Computed values

Calculations on the 193Ir Mössbauer resonance in tetragonal Ni9IrGe2 in P4/mmm with DFT-r2SCAN yield an Ir quadrupole splitting of -0.78 mm/s, an EFG tensor eigenvalue V_zz for Ir of -5.06 ×10²¹ V/m² and an Ir quadrupolar asymmetry parameter η_Q of 0.00. Calculations on monoclinic La2(CN2)3 in C2/m (at 300 K) with DFT-r2SCAN yield an a-axis κ_ph within one 100 nm crystallite of 2.8 W/(m·K), a single-grain lattice thermal conductivity κ_l (b axis, 100 nm grain) of 3.8 W/(m·K) and a c-axis lattice thermal conductivity of a single 100 nm grain of 6.3 W/(m·K). With r2SCAN+U shifted to the HSE06 gap, we obtain for Sr3LaFe2O8 in Amm2 an absorption coefficient at 589 nm from direct transitions of 23 per μm. Calculations on I4/mmm Sr3Ti2O7(001) on I-4 Cu2ZnSnS4(100) with r2SCAN+rVV10 yield a shortest film–substrate distance of 1.91 Å. Calculations on hole carriers in stannite CuZn2InSe4 with HSE06 + spin-orbit coupling yield a 300 K Seebeck coefficient when doped to 1e+18 carriers per cubic centimeter of 492 uV/K, a 300 K Seebeck coefficient when doped to 1e+19 carriers per cubic centimeter of 303 uV/K, a 300 K Seebeck coefficient when doped to 1e+20 carriers per cubic centimeter of 142 uV/K and a 300 K Seebeck coefficient when doped to 1e+21 carriers per cubic centimeter of 55 uV/K. With r2SCAN + spin-orbit coupling, we obtain for CoRh5Zn4 in P4/mmm a magnetocrystalline anisotropy energy per unit volume of -0.44 MJ/m³ and a magneto-crystalline anisotropy energy E_MCA of -0.37 meV per magnetic atom. With r2SCAN shifted to the HSE06 gap, we obtain for trigonal SrRuOsO6 in P312 an absorption coefficient at 589 nm from direct transitions of 41 per μm. With DFT-r2SCAN, we obtain for tetragonal YRuIr2B in P4/mmm an EFG tensor eigenvalue V_zz for Ir of -15.1 ×10²¹ V/m², an Ir quadrupolar asymmetry parameter η_Q of 0.73, an absolute value of eQV_zz/h at the iridium nucleus of 297 MHz, a highest nuclear quadrupole resonance frequency of iridium of 161 MHz and an EFG tensor eigenvalue V_zz for B of 0.11 ×10²¹ V/m². Calculations on Fe2TiSn in P4/mmm with r2SCAN + spin-orbit coupling yield a magnetocrystalline anisotropy energy per unit volume of -0.047 MJ/m³ and a magneto-crystalline anisotropy energy E_MCA of -0.0090 meV per magnetic atom. Calculations on tetragonal YPd2Pt in P4/mmm with DFT-r2SCAN yield an EFG tensor eigenvalue V_zz for Pt of -17.2 ×10²¹ V/m² and a Pt quadrupolar asymmetry parameter η_Q of 0.00. Calculations on Li2RuTeO6 in Pnn2 with r2SCAN shifted to the HSE06 gap yield an absorption coefficient at 589 nm from direct transitions of 30 per μm. Calculations on the 197Au Mössbauer resonance in tetragonal V2Pd9Au in P4/mmm with DFT-r2SCAN yield an Au quadrupole splitting of 0.50 mm/s, an EFG tensor eigenvalue V_zz for Au of 4.74 ×10²¹ V/m² and an Au quadrupolar asymmetry parameter η_Q of 0.00.